Simulation summary

Task: estimate the r2SCAN+rVV10//rev-vdW-DF2 result for HCO on Ru(0001) with 2.0 preadsorbed CH$_2$CHCHCH$_2$ per nm² (1.02 nm² cell) (remark: the same calculation in rev-vdW-DF2 missed its lab check on clean surfaces; an adsorbed state may be short-lived).
Answer: formation energy w.r.t. CH$_4$(g) + H$_2$O(g) + H$_2$(g) 1.22 eV

Task: estimate the hybrid DFT (HSE06) result for O interstitial in an amorphous Ga-Zn mixed oxide (Ga:Zn = 1:1 by moles of metal) (at a site where it rests at charge 0 as a peroxide ion, with O bonded to Ga at 1.92 Å, Ga at 1.93 Å, and O bonded to Zn at 2.04 Å, Zn at 2.13 Å, Fermi level at the conduction band minimum, against ½O2) (remark: a learned potential made the glass; not checked against measurements, and a related check on crystals missed; one site in one model; may include the glass's own relaxation).
Answer: energy required to form the defect in charge state 0 1.18 eV